formula, symmetry, method, result
Mo₃Sc₂Si₄, Pnma, DFT (r2SCAN), mass density 5.82 g cm⁻³; E_compound − E_competing phases -74 meV per atom; cohesive energy 5.59 eV atom⁻¹; D(E_F) 0.26 per eV per atom
Na5Hf2F13, C2/m, DFT (PBE), mass density 4.28 g cm⁻³; E_compound − E_competing phases -11 meV per atom; cohesive energy 4.99 eV atom⁻¹
Bi₂GaCa₃Ba₃, P6̄2m, r²SCAN+rVV10, mass density 5.06 g cm⁻³; E_compound − E_competing phases 5 meV per atom; cohesive energy 3.21 eV atom⁻¹; D(E_F) 0.66 per eV per atom
AgCsCl₃, Pm3̄m, r²SCAN+rVV10, mass density 4.34 g cm⁻³; E_compound − E_competing phases -39 meV per atom; cohesive energy 2.99 eV atom⁻¹; D(E_F) 0.25 per eV per atom
BeRbF₃, P2₁2₁2₁, DFT (PBE), mass density 2.87 g cm⁻³; E_compound − E_competing phases -12 meV per atom; cohesive energy 4.74 eV atom⁻¹
Be2B9N9, R3m, DFT (r2SCAN), mass density 3.15 g cm⁻³; E_compound − E_competing phases 186 meV per atom; cohesive energy 6.40 eV atom⁻¹; D(E_F) 0.03 per eV per atom
MnAcO3, Pm-3m, DFT (r2SCAN), mass density 8.81 g cm⁻³; cohesive energy 6.07 eV atom⁻¹; D(E_F) 0.10 per eV per atom
FeTi₄Si₃, I4/mcm, DFT (r2SCAN), mass density 4.80 g cm⁻³; E_compound − E_competing phases 22 meV per atom; cohesive energy 5.40 eV atom⁻¹; D(E_F) 0.67 per eV per atom
Cs₂SiAs₂, Ibam, DFT (r2SCAN), mass density 4.08 g cm⁻³; E_compound − E_competing phases -111 meV per atom; cohesive energy 2.96 eV atom⁻¹
Rb34Sr7S24, P1, DFT (r2SCAN), mass density 2.95 g cm⁻³; E_compound − E_competing phases 43 meV per atom; cohesive energy 3.11 eV atom⁻¹
Mo₂Fe₅Li₃O₁₀, P1̄, r²SCAN+U, mass density 5.51 g cm⁻³; E_compound − E_competing phases 24 meV per atom
RuNa₃O₄, P2/c, DFT (r2SCAN), mass density 4.20 g cm⁻³; cohesive energy 4.21 eV atom⁻¹
RbScSe₂O₈, P3̄, DFT (r2SCAN), mass density 3.49 g cm⁻³; E_compound − E_competing phases -30 meV per atom; cohesive energy 4.37 eV atom⁻¹
RuFeNa₂O₄, P2/m, r²SCAN+U, mass density 5.20 g cm⁻³; E_compound − E_competing phases 24 meV per atom
Ta₂PbRb₂O₇, Fmm2, DFT (r2SCAN), mass density 7.73 g cm⁻³; cohesive energy 5.94 eV atom⁻¹
PtCuO₂, Pmmm, DFT (r2SCAN), mass density 10.14 g cm⁻³; E_compound − E_competing phases 60 meV per atom; cohesive energy 4.42 eV atom⁻¹; D(E_F) 0.35 per eV per atom